Calculated properties

| crystal | symmetry | system | method | remark | result |
|---|---|---|---|---|---|
| AlSb | F-43m | Sb vacancy at the intrinsic stacking fault on (111), charge +1 | r2SCAN (VASP) | not checked against measurements; the reference site may not be converged; a lower structure may be missing; uncertain by about 0.005 eV from the potential step across the fault | dopant segregation energy at the site closest to the fault plane, taken from the side of the polar fault with the lower dopant energy, negative values meaning segregation is favored -0.068 eV; minimum segregation energy over sites near the planar fault, for the side of the polar fault on which the defect has the lower energy, negative if bound to the fault -0.092 eV |
| C on Si's site near the interface of nitrided SiO2 on the polar faces of 4H-SiC | - | 5.8 Å into the 4H-SiC from interface 1, the Si face, (0001), of 4H-SiC against nitrided SiO2, at a site bonded to 4 C | DFT-r2SCAN | one site in one model; the same calculation in HSE06 missed its lab check | effective U for charge state 0 3.23 eV; effective U for charge state -1 0.01 eV |
| gas-phase reaction InCl(NMe2)2 → InCl(NMe2) + NMe2 | - | - | PBE0-D3(BJ) | not checked against measurements; a structure keeps a stray imaginary mode | BDE_298 200.2 kJ/mol; entropy of reaction at 298 K and 1 bar 211 J/(mol K) |
| loss of one H atom from adsorbed H2O to the Mo(110) surface, leaving OH* and H*, at an oxygen precoverage of 15.2 atoms per nm² | - | 1.12 nm² cell | rev-vdW-DF2 | the barrier may be too high, as the path starts above the reactants' lowest state; the surface itself rearranges; the layer rearranges into a higher form than its reference, and a lower one may exist | O-H separation at the saddle point for the dissociating bond 1.46 Å; ν‡ (magnitude of the imaginary frequency, fixed slab) 1283 1/cm; net adsorbate charge at the transition state from Bader analysis -0.38 e; ΔE_ZPE‡ for the forward reaction -0.18 eV |
| perovskite SrTiO3 with 1 La for Sr and 1 Al for Ti in 4 formula units | - | lowest arrangement found, (001) film clamped to the lattice of SrRuO3, space group P1, pseudocubic axes a ≤ b | DFT-PBEsol | not checked against measurements; for one orientation of the dopants; the cell is polar, so this may be a frozen ferroelectric's response; omits the quantum motion that keeps real SrTiO3 non-polar; includes local shifts around the defects | point-charge polarization with formal ionic charges 6.0 μC/cm² |
| Ge2 Lu1 Ni2 | I4/mmm | - | r2SCAN + spin-orbit coupling + Boltzmann transport | the same calculation in r2SCAN missed its lab check | ρa(673 K), phonon-limited 68.3 μΩ cm; phonon-limited electrical resistivity along c at 673 K 35.3 μΩ cm; orientationally averaged phonon-limited resistivity at 673 K 52.1 μΩ cm |
| gas-phase dissociative electron attachment e⁻ + YHEt2 → YHEt + C2H5⁻ | - | - | CCSD(T)//ωB97X-D3(BJ) | not checked against measurements | thermochemical threshold Eth(0 K) 3.11 eV |
| wurtzite CdSe | P63mc | Sb on Cd's site | DFT-HSE06 | - | shortest Sb–Se bond length, q = +2 2.63 Å; displacement of Sb from the lattice site in charge state +2 0.01 Å; shortest Sb–Se bond length, q = +1 2.72 Å; displacement of Sb from the lattice site in charge state +1 0.04 Å |